r2SCAN+rVV10 predicts that a freestanding sheet of SbGaSe₂Te (remark: doubtful) has an IP of 4.48 eV.
optB88-vdW predicts that the Sr₃P₄(010) surface (Fdd2) (12.9 Å slab) (remark: doubtful: it includes the strain energy of another functional's geometry) has a specific surface energy of 0.72 J/m².
PBEsol predicts that neutral antisite sulfur on the platinum sublattice in tetragonal PtS ((001) biaxial strain ε = -0.75%, 32-atom cell, S-rich limit) has an energy of formation of 0.41 eV.
PBEsol gives the CdSnO₃(001) surface (C2/m) (14.1 Å slab) an IP of 6.97 eV.
PBE predicts that the (11-20) surface of Ga2NAs (R3m) (5.4 Å film) has an E_vac − E_F of 4.28 eV.
MACE-MPA-0+D3(BJ) (machine-learned potential) gives MnZnPCl (R3m) (remark: not the ground state) a C44 of 8.41 GPa.
TPSS predicts that a neutral O vacancy (site 2 of 3) in PdNb2O3S3 (Cm) (27-atom cell) has a near-Fermi-level density of states (DOS, window half-width ≈ 0.4 eV) of 0.154 states/eV per atom.
PBEsol predicts that the (11-20) surface of ZnFeTe2 (P-3m1) (4.2 Å film) (remark: doubtful) has a mean distance to the closest neighbouring atom of 2.509 Å, a separation of the film's two opposite outermost atomic planes of 2.790 Å and a minimum distance between any two atoms of 2.491 Å.
PBEsol gives the (100) surface of ScTaO4 (I-4m2) (3.9 Å film) an electron affinity χ of 3.23 eV.
MS2 predicts that YScNb₂O₈ (P2) has a calculated electronic band gap of 3.92 eV.
LDA predicts that the (010) surface of PdNiSi2 (Pmc21) (17.5 Å film) (remark: doubtful: it includes the strain energy of another functional's geometry) has a specific surface energy of 2.27 J/m².
r²SCAN gives the ordered W₀.₅Mo₀.₅(010) surface (Cmmm) (9.0 Å slab) a near-Fermi-level density of states (DOS, window half-width ≈ 0.2 eV) of 0.748 states/eV per atom.
rev-vdW-DF2 predicts that MgAl (R3̄m) has an atomic volume of 20.0 Å³/atom.
PBEsol gives the TiN(112̄0) surface (P6̄m2) (8.6 Å slab) a total magnetic moment per atom of 0.00 μ_B/atom.
PBE gives MoRuN₂ (P6₃/mmc) a cell parameter a of 2.876 Å and a unit cell dimension c of 11.17 Å.
MACE-MPA-0+D3(BJ) (machine-learned potential) predicts that Ba2Sn2Hf3ZrO12 (Cm) has a compression modulus of 148 GPa.
PBEsol gives Fe2RuCo3Ni6 (Cm) a crystallographic density D_x of 9.589 g/cm3, a mean distance to the closest neighbouring atom of 2.451 Å, a cell parameter a of 4.280 Å, a lattice parameter b of 7.417 Å, a unit cell dimension c of 8.217 Å and a conventional unit-cell parameter β of 100.0 degrees.
PBE predicts that a neutral Ti-on-Zr antisite (site 2 of 2) in HfZr2Ti2N5 (Cm) (30-atom cell, from the pure elements) (remark: doubtful: it includes the strain energy of another functional's geometry) has an energy of formation of 0.10 eV.
rev-vdW-DF2 predicts that the neutral tellurium vacancy (site 3 of 3) in PbZrTe₃ (R3m) (cell size N_atoms = 35) has an average outward relaxation of the first-neighbor shell around the defect of -0.252 Å and a maximum host-atom displacement of 0.294 Å.
LDA gives beta-NiAl a near-Fermi-level density of states (DOS, window half-width ≈ 0.2 eV) of 0.425 states/eV per atom and an average band velocity magnitude at E_F of 7.254 10⁵ m/s.
PBE predicts that ScZnInO₄ (R3m) has a cell parameter a of 3.429 Å, a unit cell dimension c of 26.79 Å, a crystallographic density D_x of 5.280 g/cm3, a mean distance to the closest neighbouring atom of 2.051 Å and a minimum distance between any two atoms of 1.980 Å.
HSE06 predicts that the PbAs₂O₆(112̄0) surface (P3̄1m) (5.0 Å slab) has an IP of 7.98 eV.
r²SCAN predicts that the neutral mercury vacancy in MgHg₂N₂ (P3̄m1) (cell size N_atoms = 35) has an average outward relaxation of the first-neighbor shell around the defect of 0.182 Å and a maximum host-atom displacement of 0.187 Å.
PBEsol gives the Ag(001) surface (8.1 Å slab) a specific surface energy of 1.10 J/m². When Ag (Fm-3m) is measured, the mean surface energy is 1.14 J/m² (crystal-vapor).